{"compound": "AuBe5-type UNi₅", "method": "PET-OMat-S (machine-learned potential)", "remark": "without LO-TO splitting", "highest-frequency Γ mode without LO–TO splitting [cm⁻¹]": 396}
{"compound": "W₂Pt₃", "space_group": "No. 139", "method": "PET-OMAD-S (machine-learned potential)", "remark": "without LO-TO splitting", "highest-frequency Γ mode without LO–TO splitting [cm⁻¹]": 194}